Task: estimate the r²SCAN result for Sc₂InBN₄ (space group R3m) (remark: without LO-TO splitting).
Answer: highest-frequency Γ mode without LO–TO splitting 739 cm^-1

Task: estimate the PET-OMat-S (machine-learned potential) result for Au₃GaSb₂ (space group I4/mmm) (remark: without LO-TO splitting).
Answer: highest-frequency Γ mode without LO–TO splitting 151 cm^-1

Task: estimate the GGA-PBEsol result for CdPb3Ga4O10 (space group P1) (remark: without LO-TO splitting).
Answer: highest-frequency Γ mode without LO–TO splitting 709 cm^-1

Task: estimate the PET-MAD-S 1.6 (machine-learned potential) result for Si6GeSn5 (space group P3m1) (remark: without LO-TO splitting).
Answer: highest-frequency Γ mode without LO–TO splitting 462 cm^-1